| crystal | system | method | remark | monolayer thickness (from the uncoated surface's top atom to the molecules', not counting H) [Å] |
|---|---|---|---|---|
| bare Mo(110) | ordered monolayer of the carboxylic acid C12H24O2 (R-COOH → RCOO* + ½ H2, R = undecyl), 4.77 molecules per nm², 1 per cell | rev-vdW-DF2 | this kind of calculation missed its lab check; a carboxylate has bent over, and binds through its carbon too | 13.8 |
| clean copper (111) surface | ordered monolayer of the phosphonic acid C6H7O3P (R-PO(OH)2 → RPO3H* + ½ H2, R = phenyl), 4.55 molecules per nm², 2 per cell | rev-vdW-DF2 | this kind of calculation missed its lab check | 6.8 |
| clean ruthenium (0001) surface | ordered monolayer of the thiol C6H6S (R-SH → RS* + ½ H2, R = phenyl), 4.54 molecules per nm², 2 per cell | rev-vdW-DF2 | this kind of calculation missed its lab check | 6.3 |
| clean cobalt (0001) surface | ordered monolayer of the amine C4H11N (R-NH2 → RNH2*, R = butyl), 5.44 molecules per nm², 2 per cell | rev-vdW-DF2 | this kind of calculation missed its lab check | 7.0 |